Computed values

DFT (r2SCAN) predicts that orthorhombic CoNi2Pt3 in Cmmm, #65 has a Fermi-level DOS projected onto Co 3d orbitals (per eV per Co atom) of 0.93, a Fermi-level DOS projected onto Ni 3d orbitals (per eV per Ni atom) of 1.37 and a Fermi-level DOS projected onto Pt 5d orbitals (per eV per Pt atom) of 0.48.